Calculated properties

Q: What does DFT (r2SCAN) give for La-doped wurtzite AlN with La on 16.7% of cation sites ((0001) film at +2% biaxial strain, one quasi-random Al40La8N48 cell) (remark: the same calculation in r2SCAN+rVV10 missed its lab check)?
A: The electromechanical coupling kt² is 5.9 %.